ordered Sc0.5Al0.5N (P4/mmm) by DFT (r2SCAN) (remark: doubtful: it includes the strain energy of another functional's geometry) → mixing energy relative to ScN and AlN in the Fm-3m structure 199.4 meV per atom